PBEsol gives rhombohedral Al4C3 (space group R-3m) (at 4 GPa) a (V − V0)/V0 of -2.286 %. PBEsol predicts that O3-NaCoO₂ (space group R-3m, rhombohedral) (under 2.5 GPa pressure) has a (V − V0)/V0 of -1.594 %. PBEsol gives α-Ti (space group P63/mmc) (at 12 GPa) a (V − V0)/V0 of -8.281 %. PBEsol gives hexagonal close-packed Os (under 1.5 GPa pressure) a (V − V0)/V0 of -0.344 %. PBEsol gives anti-La2O3-type Mg₃Sb₂ (under 3 GPa pressure) a (V − V0)/V0 of -5.678 %. PBEsol gives GaBP2 (space group P3m1) (at 6 GPa) a (V − V0)/V0 of -4.793 %. PBEsol gives KLiTe (space group P4/nmm, tetragonal) (under 4 GPa pressure) a (V − V0)/V0 of -12.80 %. PBEsol gives InGaO₃ II (under 6 GPa pressure) a (V − V0)/V0 of -2.958 %. PBEsol predicts that MoP (space group P-6m2, hexagonal) (under 16 GPa pressure) has a (V − V0)/V0 of -5.838 %. PBEsol predicts that beta-NaN₃ (under 9 GPa pressure) has a (V − V0)/V0 of -20.17 %. PBEsol gives LiBSiO₄ (space group I-4, tetragonal) (under 5 GPa pressure) a (V − V0)/V0 of -4.565 %. PBEsol gives ilmenite-type MgGeO3 (space group R-3) (at 4 GPa) a (V − V0)/V0 of -2.143 %. PBEsol predicts that hexagonal La2O3 (space group P-3m1) (at 2.5 GPa) has a (V − V0)/V0 of -2.026 %. PBEsol predicts that NbSiAs (space group P4/nmm, tetragonal) (under 2 GPa pressure) has a (V − V0)/V0 of -1.168 %. PBEsol predicts that NiAs-type SnCu (under 6 GPa pressure) has a (V − V0)/V0 of -5.490 %. PBEsol gives Co₂ZrSi₂ (space group I4/mmm, tetragonal) (under 20 GPa pressure) a (V − V0)/V0 of -8.010 %.